Calculated properties

We ran r²SCAN on a Ga atom (bonded to 4 O; 3.27 Å from the defect) at an O vacancy (charge +2; the missing O was bonded to 1 In, 1 Ga and 1 Zn; nearest metals Zn at 1.7 Å, In at 2.3 Å, Ga at 2.3 Å, Ga at 3.3 Å and Zn at 3.5 Å) in low-density non-crystalline InGaZnO$_{4}$ (mass density 4.75 g/cm³) (remark: not checked against measurements; a learned potential made the glass; without the cell's charged background, about 0.2 eV higher per unit of positive charge; with the core hole its sign may differ) and found that its initial-state gallium 1s core-electron binding energy minus its mean value in the film without defects is 0.53 eV and its initial-state Ga 1s core-level shift (CLS) from the same atom's binding energy in the pristine structure is 0.07 eV.